When the hafnium titanium nitride Hf2TiN3 (space group I4/mmm) is calculated with r2SCAN, the formation energy is -1.90 eV per atom.
When the strontium copper oxide SrCu2O2 (space group Immm) is calculated with HSE06, the calculated least direct gap is 2.66 eV and the calculated band gap with spin-orbit coupling is 2.55 eV. In experiments on SrCu2O2 (I41/amd), the band gap is 3.2 eV (p-type). In experiments on SrCu2O2 (tetragonal, I41/amd), the band gap is 3.3 eV (direct).
We ran r2SCAN on the (112) face of hafnium tantalum silicide HfTaSi (space group I4/mmm) and found that its work function is 4.39 eV.
We ran r2SCAN on O5TeZr (space group P2_1/c) and found that its bulk modulus is 123 GPa.